Computed values

1. Cu2Tl2SiGeSe8 (C2): LDA (remark: doubtful: it includes the strain energy of another functional's geometry) formation energy -0.2 eV/atom
2. Mg2Nb2O7 (C2/m): SOGGA E_onset (α = 10 μm⁻¹) 4.013 eV, 589 nm reflectivity 13.35 %, index of refraction n for 589 nm light 2.152, extinction coefficient at 589 nm 0.000, index of refraction n for 193 nm light 2.450, extinction coefficient at 193 nm 0.803
3. orthorhombic ordered Ga₀.₂₅Al₀.₇₅P (Pmm2), -0.75% isotropic strain within the (100) plane: GFN1-xTB (tight binding) cell volume per atom 21 Å^3/atom
4. rhombohedral calcium zirconium oxide (R3̄c): HSE06 theoretical lowest direct band-gap energy E_dir 5.563 eV